* rhombohedral Sb₂Te₂Se (0001) on spinel ZnAl₂S₄ (111): r2SCAN+rVV10 work of separation 0.602 J/m2, shortest interatomic distance across the interface 2.58 Å, dipole potential step across the interface -0.760 eV